Calculated properties

| Formula | Space group | System | Theory | Remark | Substitution energy [eV] |
|---|---|---|---|---|---|
| VNbS$_{4}$ | P$\bar{6}$m2, hexagonal | titanium substituting for vanadium (Ti$_{V}$), 1 in 4 | PBEsol | doubtful: it includes the strain energy of another functional's geometry | -0.76 |